{"formula": "OsRuAs4", "sg": "P2/m, monoclinic", "xc": "PET-MAD-S 1.6 (machine-learned potential)", "remark": "without LO-TO splitting", "maximum zone-center phonon frequency (no LO-TO splitting) [1/cm]": 312}
{"formula": "HgIn2PbCl4", "sg": "C2/m, monoclinic", "xc": "DFT-LDA", "m_h* (harmonic average over directions) [m_0]": 0.398}